Q: What does CCSD(T)//PBE0-D3(BJ) give for the gas-phase reaction Si(NMe2)3(OEt) → Si(NMe2)3(OH) + C2H4 (remark: not checked against measurements)?
A: The enthalpy of reaction at 298 K is 55.3 kJ/mol.